{"formula": "Cr2Fe3B4", "sg": "Immm", "xc": "DFT (r2SCAN)", "shear modulus [GPa]": 175, "Young's modulus [GPa]": 412}
{"formula": "skutterudite CeOs4P12", "xc": "DFT (r2SCAN)", "shear modulus [GPa]": 131, "Young's modulus [GPa]": 320}
{"formula": "strontium indium oxide", "sg": "Fd-3m", "xc": "DFT (r2SCAN)", "shear modulus [GPa]": 31, "Young's modulus [GPa]": 86}
{"formula": "tetragonal lithium metaborate", "xc": "DFT (r2SCAN)", "shear modulus [GPa]": 121, "Young's modulus [GPa]": 293}